First-principles data

* Al1 Li1 Se2 in P-3m1, no. 164: DFT (PBEsol) volume 18 Å³/atom
* Ca1 Pb2 Sn1 Te4 in P4/mmm, no. 123: r²SCAN+rVV10 volume 33 Å³/atom
* Fe2 I6 Pb1 in C2/m, no. 12, lattice parameters set to PbMn2I6 values: PBEsol+DMFT calculated band gap 1.9 eV
* Ca2 Cd1 O6 Te1 in Fm-3m, no. 225: mBEEF formation energy -2.0 eV/atom
* Bi2 O2 Te1 in I4/mmm, no. 139, +1.6% equibiaxial strain in (110): DFT (r2SCAN) volume 21 Å³/atom
* Ba2 O6 Sn1 Zr1 in Fm-3m, no. 225: HSE12 (remark: doubtful: the cell and its end members may not have kept one structure) energy of mixing from BaSnO3 and BaZrO3 in the Pm-3m structure -22.91 meV/atom
* Zr3V3N4 in R32: PET-OMAD-S (machine-learned potential) shear modulus (Hill average) 117.3 GPa, Young's modulus (Hill average) 300.0 GPa, elastic constant C11 373.4 GPa, elastic constant C12 130.9 GPa, elastic constant C13 164.1 GPa, elastic constant C33 372.8 GPa
* Al2 Ba2 Se5 in P-3m1, no. 164: vdW-DF3-opt1 (remark: without LO-TO splitting) highest zone-center phonon frequency 427 cm-1
* As4 Ga1 In3 in P-3m1, no. 164: r²SCAN+D3(BJ) volume 22 Å³/atom
* F6 Mo1 Pb1 in R-3, no. 148: optB88-vdW net magnetic moment 0.2 μB/atom
* Al1 Hf1 Ir2 Y1 in I-4m2, no. 119, lattice parameters set to YTiIr2Al values: AM05 density of states within about 0.2 eV of the Fermi level 0.647 states/eV per atom
* Al1 As1 In2 P2 in P3m1, no. 156, -0.5% equibiaxial strain in (0001): hybrid DFT (HSE06) calculated smallest direct gap 1.844 eV